Calculated properties

compound, symmetry, theory, result
Sc2MoFe3, "P63/mmc, No. 194", r2SCAN meta-GGA, ε_1 at 633 nm -2.3; imaginary relative permittivity (2nk) at 633 nm 20
Y3Au4Sn4, "Immm, No. 71", r2SCAN meta-GGA, nearest-neighbour Au–Sn distance 2.70 Å; nearest-neighbour Y–Sn distance 3.16 Å; nearest-neighbour Y–Au distance 3.18 Å
Sc6AsSe2S3, "C2/m, No. 12", r2SCAN meta-GGA, number of 4p electrons per selenium atom in filled states 4.8; band center ε_4p − E_F of occupied Se states -4.85 eV; number of 3p electrons per sulfur atom in filled states 4.8; band center ε_3p − E_F of occupied S states -5.74 eV
Ba3Bi2, "P-3m1, No. 164", r2SCAN+rVV10, nearest-neighbour Ba–Bi distance 3.52 Å
silver copper sulfide, "Cmcm, No. 63", r2SCAN meta-GGA, average net Bader charge per Ag atom 0.34 e; average net Bader charge per Cu atom 0.44 e; average net Bader charge per S atom -0.78 e
Sc2Ir3Ga5, "Cmc21, No. 36", r2SCAN meta-GGA, number of 4p electrons per gallium atom in filled states 2.2; band center ε_4p − E_F of occupied Ga states -3.79 eV
TlGaSiO4, "P63, No. 173", r2SCAN meta-GGA, mean atomic volume 15.4 Å^3/atom
Mn4Fe3Ga2, "P-1, No. 2", r2SCAN meta-GGA, second-order elastic constant C45 -5.5 GPa; second-order elastic constant C46 18.9 GPa; second-order elastic constant C56 28.4 GPa